{"compound": "Ga4As3P", "space_group": "P-43m", "system": "vacancy on the As sublattice (VAs), in the growth limit that most favours this defect", "method": "r2SCAN with HSE06 band edges", "defect formation energy of the +3 charge state for EF at the valence band edge [eV]": 2.22, "defect formation energy of the +2 charge state for EF at the valence band edge [eV]": 2.37, "defect formation energy of the +1 charge state for EF at the valence band edge [eV]": 2.24, "defect formation energy of the 0 charge state for EF at the valence band edge [eV]": 3.15, "defect formation energy of the -1 charge state for EF at the valence band edge [eV]": 3.64, "defect formation energy of the -2 charge state for EF at the valence band edge [eV]": 5.21}
{"compound": "Hf2Na5F13", "space_group": "C2/m", "system": "vacancy on the F sublattice (VF), 8j, frac. coords. 0.13 0.27 0.93", "method": "hybrid DFT (HSE06)", "remark": "further charges may be stable", "(+/0) CTL above the VBM [eV]": 7.50, "donor ionization energy (+/0) [eV]": 1.52, "acceptor ionization energy (0/-) [eV]": 8.45, "(0/-) CTL below the CBM [eV]": 0.58}
{"compound": "Sc2GeTe4", "space_group": "C2/m", "system": "neutral vacancy on the Sc sublattice (VSc), under scandium-rich conditions", "method": "r2SCAN+rVV10", "defect formation energy without geometry optimisation [eV]": 5.19}
{"compound": "CoPtF6", "space_group": "R-3", "system": "(01-12) surface, ending in F over 2 F, from the bulk band edges", "method": "hybrid DFT (HSE06)", "ionisation energy [eV]": 9.16}
{"compound": "Al2Ba3N4", "space_group": "Pnna", "system": "(001) surface plane, 3 Ba termination above 2 N, from the bulk band edges", "method": "DFT (r2SCAN)", "remark": "The ionisation energy lies outside the usual range, so it may be wrong", "conduction band minimum below the vacuum level [eV]": -0.57}
{"compound": "IrSbS", "space_group": "Pbca", "system": "Cl incorporated on the S sublattice (ClS)", "method": "r2SCAN with HSE06 band edges", "remark": "further charges may be stable", "no. of unpaired e⁻ (charge +1)": 0.00, "no. of unpaired e⁻ (charge 0)": 1}
{"compound": "zincblende CdSe", "space_group": "F-43m", "system": "Sm incorporated on the Cd sublattice (SmCd), in the growth limit that most favours this defect", "method": "r2SCAN+rVV10 with HSE06 band edges", "defect formation enthalpy with the Fermi energy at midgap [eV]": 0.53}
{"compound": "CaBa2C6O6N6", "space_group": "R-3", "system": "Ba-on-Ca antisite (BaCa)", "method": "r2SCAN with HSE06 band edges", "0–0 transition energy for electron capture starting from charge state +1 [eV]": 5.11, "structural relaxation energy after a defect of charge +1 captures an electron [eV]": 1.21, "mean energy of the phonons coupled to electron capture by a center of charge +1 [meV]": 107, "classical NMP barrier (e⁻ capture, initial charge state +1) [eV]": 3.15, "emission peak energy for radiative electron capture in charge state +1 [eV]": 3.90, "emission linewidth at room temperature for electron capture by the +1 charge state [eV]": 0.86}